{"formula": "antifluorite sodium telluride", "xc": "r²SCAN+rVV10", "highest phonon frequency [cm-1]": 207, "highest longitudinal phonon frequency at gamma [cm-1]": 190, "mean phonon frequency [cm-1]": 124, "Debye temperature of the mean phonon frequency [K]": 238, "widest phonon gap [cm-1]": 17, "zero point energy [meV/atom]": 23.1}
{"formula": "La4Ti3O12", "sg": "R-3", "xc": "r2SCAN meta-GGA", "highest phonon frequency [cm-1]": 756, "mean phonon frequency [cm-1]": 326, "Debye temperature of the mean phonon frequency [K]": 626, "widest phonon gap [cm-1]": 0, "zero point energy [meV/atom]": 60.6, "isochoric specific heat at 298 K [J/(g K)]": 0.422}
{"formula": "orthorhombic BiCr2TiO8", "sg": "#65", "xc": "r²SCAN+U", "remark": "has imaginary modes; may be too low, without LO-TO splitting", "highest phonon frequency [cm-1]": 747}
{"formula": "4H-ZnS", "sg": "P63mc", "xc": "r2SCAN meta-GGA", "highest phonon frequency [cm-1]": 343, "highest longitudinal phonon frequency at gamma [cm-1]": 343, "mean phonon frequency [cm-1]": 214, "Debye temperature of the mean phonon frequency [K]": 410, "widest phonon gap [cm-1]": 65, "zero point energy [meV/atom]": 39.8, "observed": "ZnS (cubic, F-43m): zone-centre LO phonon 352 cm⁻¹ (300 K), Debye temperature 315 K (300 K)"}